1. monoclinic Ga₂Si₂O₇ in C2/m, #12: r2SCAN volumetric mass density 4.47 g/cm³, decomposition energy ΔEd (compound minus competing phases) 60 meV per atom, cohesive energy Ec 5.71 eV atom⁻¹
2. NaFe2GeN in Cmcm, (100) surface: r2SCAN E_vac − EF 3.9 eV
3. TaGe2 in P6222: r2SCAN elastic shear modulus 117 GPa, modulus of elasticity 284 GPa
4. Sc3In5TaO14 in P321: PBEsol enthalpy of formation -2.2 eV atom⁻¹
5. CN in P63/mmc: the RPA on formation and cohesion (on r²SCAN's orbitals) random-phase-approximation (RPA) formation energy 0.39 eV atom⁻¹, RPA cohesive energy 5.54 eV atom⁻¹
6. cubic Ti₂TcFe in Fm3̄m, #225: r2SCAN elastic shear modulus 79 GPa, modulus of elasticity 206 GPa
7. monoclinic Ti₈C₃N₄ in C2/m, #12: the RPA on the bulk modulus (on r²SCAN's orbitals) B0 (RPA) 249 GPa
8. tetragonal ZrP₂Se₆ in P4₂/m, #84: r2SCAN net magnetization 0.0 Bohr magnetons per atom
9. Bi2Ge3Se6 in R-3m, no spin: optB86b-vdW enthalpy of formation -0.3 eV atom⁻¹
10. orthorhombic NbMo₅(011) in Cmmm, #65: r2SCAN surface formation energy 3.2 J/m^2
11. TiMnSb in P4/nmm: r2SCAN volumetric mass density 6.74 g/cm³, decomposition energy ΔEd (compound minus competing phases) -26 meV per atom, cohesive energy Ec 3.89 eV atom⁻¹, DOS at EF 0.43 per eV per atom
12. tetragonal Zn₂GeS₄ in I4̄2m, #121: HSE06 calculated smallest direct gap 3.60 eV, volumetric mass density 3.63 g/cm³, decomposition energy ΔEd (compound minus competing phases) 17 meV per atom
13. orthorhombic HfRhZn in Pnma, #62: r2SCAN K0 161 GPa
14. cubic ReTeS in F4̄3m, #216: r²SCAN+rVV10 net magnetization 0.0 Bohr magnetons per atom
15. MgCrV(PO4)2F2 in P-1: derived from the RPA on the spins' coupling (on r²SCAN+U's orbitals) (remark: too small to rank the orders) absolute RPA energy difference between the ferromagnetic state and the lowest-energy competing magnetic order 0.7 meV per magnetic atom
16. cubic TiS2 in Fd-3m: r2SCAN volumetric mass density 3.15 g/cm³, decomposition energy ΔEd (compound minus competing phases) 17 meV per atom, cohesive energy Ec 5.01 eV atom⁻¹, DOS at EF 0.03 per eV per atom; vs measured: TiS2 (C6, P-3m1): density = 3.27 g/cm³; TiS2 (CdI2 type, P-3m1): cohesive energy = 326.2 kcal/mol
17. cubic ZrNb₃N₄ in Pm3̄m, #221: r2SCAN elastic shear modulus 145 GPa, modulus of elasticity 377 GPa
18. tetragonal Mg₂Cd₃TeS₄ in I4̄m2, #119: HSE06 calculated smallest direct gap 1.87 eV, calculated band-gap energy (incl. SOC) 1.63 eV
19. orthorhombic HfWO₄ in Cmmm, #65: r2SCAN volumetric mass density 9.80 g/cm³, decomposition energy ΔEd (compound minus competing phases) 193 meV per atom, cohesive energy Ec 7.05 eV atom⁻¹
20. monoclinic LiCo₂Ni₈ in C2/m, #12: r2SCAN maximum local magnetic moment 2.01 μ_B, magnetisation μ0M 0.92 T, absolute DOS spin polarization at EF 65 %, min(E_non-FM) − EFM 36 meV per magnetic atom
21. tetragonal Bi₂NiO₆ in P4₂/mnm, #136, double counting: following, bands: pbesol, kelvin: 600: PBEsol+DMFT at 600 K with no U on the anions magnetic-ion character at the poorer band edge in DMFT, set to 0 if gapless or if a wide band determines the gap 0.00 %
22. monoclinic LiBa₂Fe₂N₃ in C2/c, #15: r2SCAN calculated smallest direct gap 0.77 eV, calculated band-gap energy (incl. SOC) 0.71 eV
23. Sr2CuO4 in I4/mmm: r²SCAN+DMFT at 600 K, paramagnetic m*/m_band (DMFT) 1.06, DMFT local moment μ_loc (instantaneous) 0.907 μ_B, long-lived local magnetic moment (DMFT) 0.04 μ_B, calculated paramagnetic-phase band gap from dynamical mean-field theory 0.0 eV
24. fluorite-type YH₂: the relaxation of a second structure type (r²SCAN) DFT bandgap difference (rutile-type minus original structure) 0.00 eV, volumetric change ΔV/V on conversion to the rutile-type polymorph 14.4 %